formula & symmetry & case & method & remark & result \\
\hline
TaP & I4$_{1}$md & ε_[110] = -1.6%, uniaxial & DFT-PBEsol & - & strain energy 5.368 meV atom⁻¹; uniaxial stress (tension positive) -6.982 GPa \\
Nb$_{4}$B$_{2}$SnO & P-6m2 & - & DFT (r2SCAN) & without LO-TO splitting & maximum zone-center phonon frequency (no LO-TO splitting) 695 cm⁻¹ \\
CaTaN$_{2}$ & R-3m & - & SG4 & - & ρλ perpendicular to the c-axis 9.342 10⁻¹⁶ Ω m²; out-of-plane (c-axis) ρλ product 19.38 10⁻¹⁶ Ω m² \\
LaInAlGe$_{2}$ & P3m1 & - & DFT (r2SCAN) & - & formation energy from the elements -0.47 eV atom⁻¹ \\
LaPtGa$_{3}$ & I4mm & - & HSE12s & - & density of states within about 0.2 eV of the Fermi energy 0.351 states/eV per atom \\
Al2STe2 & Imm2 & - & DFT-PBEsol & - & maximum phonon frequency at Γ (simulation cell) 459.6 cm⁻¹ \\
CdAsP & I212121 & - & DFT (r2SCAN) & - & lattice constant a 4.597 angstrom; b 7.626 angstrom; length of lattice vector c 8.169 angstrom; calculated density 5.064 g/cc; mean nearest-neighbour (NN) spacing 2.426 angstrom \\
ScZn$_{2}$SbO$_{6}$ & R3 & - & DFT-PBEsol & - & conduction-band effective mass 0.32 m0 \\